Crystal & Symmetry & System & Functional & Remark & Result \\
\hline
α-GaN & - & Sc–Mn complex (Sc(Ga)–Mn(Ga)), charge +1, spin 3/2, about Cs symmetry, nucleus: Mn with 4 N at 1.85 to 1.96 Å, part of the defect and with the most spin & HSE06 hybrid DFT & - & net spin on the atom (in its Voronoi cell) 3.070 electrons; net s spin on the atom (in its PAW sphere) 0.021 electrons; net p spin on the atom (in its PAW sphere) 0.020 electrons; net d spin on the atom (in its PAW sphere) 2.982 electrons \\
h-BN & P63/mmc & O on N's site next to O on N's site, at the measured lattice, charge 0, C1 symmetry, atom: the defect's O with the longer distance to its nearest B, with 2 B as neighbours & r2SCAN meta-GGA & - & on-site force constant (stiffest axis, with all other atoms held) 53.1 eV/Å²; on-site force constant (middle axis, with all other atoms held) 28.1 eV/Å²; on-site force constant (softest axis, with all other atoms held) 6.30 eV/Å² \\
Mo/TiN(111) (single adatom, 1 ML NH adsorbed at next-layer N sites) & - & - & RPBE & the same calculation in r2SCAN+rVV10 missed its lab check on metal adatoms; the adatom is metastable, as it's lower once it enters or rearranges the surface; it has partly or wholly broken a bond of the surface; an idealized termination & adsorption energy from the free atom (negative if bound) -3.660 eV \\
polar orthorhombic (Pca21) Hf0.5Zr0.5O2 with C on 1.56% of the anion sites and compensating vacancies on 1.56% of the O sites & - & stress-free, one quasi-random Hf16Zr16CO62 cell & HSE06 hybrid DFT & not checked against measurements & mean optical permittivity 4.67 \\
SiHI2(ads) on NbSi2(10-12) (Si-term., 3.9 N(CH3)2/nm² preadsorbed) & - & 1.53 nm² cell & rev-vdW-DF2 & the surface itself rearranges; a bond is so stretched that an adsorbate may be little more than its pieces; the layer rearranges into a higher form than its reference, and a lower one may exist; an adsorbed state may be short-lived & Si-I bond length within the adsorbate 2.59 Å \\
Cl:Si0.5Ge0.5(100)-(2×1) with both atoms of every dimer singly Cl-terminated & - & C atom (in C2H4; bonded to 2 H and C, and to Si of the surface) of reacted C2H4 (inserted into a surface Ge-Si bond), coverage 0.82 per nm² & r2SCAN+rVV10 & one random arrangement of the alloy; other products may be lower & bond length C-H 1.10 Å; bond length C-C 1.51 Å; bond length C-Si (to the surface) 1.88 Å; height above the adsorbate-free surface's top heavy atom -0.4 Å \\
fluorinated anatase TiO2 (101) surface bearing 5.2 terminal F/nm² and 5.2 bridging F/nm², after 2.6 O/nm² were each substituted by 2 F & - & 1.16 nm² cell & rev-vdW-DF2//r2SCAN+rVV10 & a rebuilt layer, which a real surface needn't reach & shift of the vacuum level from the unmodified surface (against the potential deep in the slab) -0.06 eV \\
self-supporting (010)-cut sheet of orthorhombic HfO2 (polar space group Pmn2_1, No. 31) made up of 6 layers of cations & - & indexed on a 3.4 × 5.1 × 3.8 Å cell, with 2 H2O taken up on each face per 26 Å² cell & r2SCAN on r2SCAN+rVV10 geometries & the same calculation in r2SCAN+rVV10 missed its lab check & surface energy (mean of both faces, relative to the crystal and free H2O at 0 K) 0.0 J/m²; energy change from the bare film (per H2O taken up, negative if favorable) -0.827 eV \\
bilayer of H-MoSTe (S-Mo-Te from the bottom) midway between AbA BcB and AbA CaC stacking & - & sites lettered from the bottom, anions in capitals & HSE06-D3(BJ) on r2SCAN+rVV10 geometries & not checked against measurements; rough, as the gap is nearly or fully closed; sensitive to the layer spacing, which this method didn't relax & energy relative to AbA BcB stacking 44.56 meV per unit cell \\
RuOF4* + Al* → RuOF3* + AlF* on Ru(0001) (13.8 Al/nm² precoverage) & - & 1.02 nm² cell & RPBE//rev-vdW-DF2 & an adsorbed state may be short-lived; it may split as it lands; the surface itself rearranges; the barrier may be too high, as the path starts above the reactants' lowest state; the barrier may be too low, as DFT didn't follow the whole path & activation barrier from the separately adsorbed reactants 1.58 eV \\
amorphous InGaZnO4 quenched at 270 K/ps & - & mean spectrum of 8 random O atoms, defect-free, quenched sample 6, 1 eV broadening, energy scale calibrated to ZnO's measured peak & r2SCAN with a full core hole & not checked against measurements; a learned potential made the glass & peak cross-section of the O K-edge absorption (the only peak) 1.05 Mb \\
amorphous MgAl2O4 & - & one He atom, at one cell's lowest site, centred 2.67 Å from the nearest atom of the undisturbed glass, closest contact He to O 2.69 Å, at rest & r2SCAN+rVV10 & a learned potential made the glass & Bader charge of He -0.02 e; largest displacement of an atom of the glass 0.03 Å; strain energy of the glass 0.00 eV \\